Simulation summary

Task: estimate the G0W0 from r2SCAN (with r2SCAN's spin-orbit coupling added) result for La5C2I9 (P-1).
Answer: computed least direct gap by G0W0 with spin-orbit coupling 2.45 eV and computed excess of the least direct gap over the band gap by G0W0 with spin-orbit coupling 0.02 eV

Task: estimate the G0W0 from r2SCAN (with r2SCAN's spin-orbit coupling added) result for La<sub>2</sub>Zn<sub>2</sub>O<sub>5</sub> (Pnma).
Answer: computed least direct gap by G0W0 with spin-orbit coupling 3.83 eV and computed excess of the least direct gap over the band gap by G0W0 with spin-orbit coupling 0.00 eV

Task: estimate the G0W0 from r2SCAN (with r2SCAN's spin-orbit coupling added) result for CaMg<sub>2</sub>Bi<sub>2</sub> (P-3m1).
Answer: computed least direct gap by G0W0 with spin-orbit coupling 0.96 eV and computed excess of the least direct gap over the band gap by G0W0 with spin-orbit coupling 0.00 eV